compound, symmetry, system, theory, result, experiment
ZnAl2O4 spinel, Fd-3m, "-3% biaxial strain in the (110) plane, other dimensions held", r2SCAN, lowest optical phonon at the zone centre (negative if imaginary) 201.3 cm⁻¹; mean electronic relative permittivity 3.175; long-wavelength refractive index (mean over directions) 1.782, "unstrained ZnAl2O4 (spinel, Fd-3m): refractive index = 1.805 (at 589 nm, artificial)"
HfZrCuIn, I4/mmm, at 15 GPa, SevenNet-0 (machine-learned potential), lowest optical phonon at the zone centre (negative if imaginary) 71.53 cm⁻¹, -
TiSi2C3, P63mc, +3% axial strain in the [0001] direction, PBEsol, lowest optical phonon at the zone centre (negative if imaginary) 42.16 cm⁻¹; mean lattice thermal conductivity at 300 K 107.1 W/(m K); lattice thermal conductivity across the c axis at 300 K 140.1 W/(m K); lattice thermal conductivity along the c axis at 300 K 41.08 W/(m K); mean lattice thermal conductivity at 300 K with a single isotope of each element 118.9 W/(m K), -
CaNiGeSi2, I4mm, -, HSE06, lowest optical phonon at the zone centre (negative if imaginary) 107.2 cm⁻¹, -
Ca2MgY, P4mm, -, PBEsol, lowest optical phonon at the zone centre (negative if imaginary) 106.3 cm⁻¹; resistivity from phonons at 300 K (in the basal plane) 90.84 μΩ cm; resistivity from phonons at 300 K (along c) 90.30 μΩ cm; electron-phonon coupling constant λ 0.593; electrons' mean free path at 300 K 2.574 nm, -
RbFeF6, R-3m, -, r2SCAN, lowest optical phonon at the zone centre (negative if imaginary) -40.40 cm⁻¹, -
TaTi2SiC4, P3m1, -0.8% axial strain in the [0001] direction, MACE-MPA-0 (machine-learned potential), lowest optical phonon at the zone centre (negative if imaginary) 75.09 cm⁻¹, -
Ta2VMoGa2, P-4m2, -, PBEsol, lowest optical phonon at the zone centre (negative if imaginary) 66.38 cm⁻¹, -
LiNi2P2, I4/mmm, +3% biaxial strain in the (001) plane, r2SCAN, lowest optical phonon at the zone centre (negative if imaginary) 135.8 cm⁻¹, -
RbKAuP, P21/m, -, r2SCAN, lowest optical phonon at the zone centre (negative if imaginary) 41.38 cm⁻¹, -
ordered Mg0.5Zn0.5S0.75Te0.25, R3m, "(0001) biaxial strain, ε = +1.5%", PBEsol, lowest optical phonon at the zone centre (negative if imaginary) 30.63 cm⁻¹, -
H2SO4, C2/c, -, r2SCAN+D3(BJ), lowest optical phonon at the zone centre (negative if imaginary) 55.01 cm⁻¹, -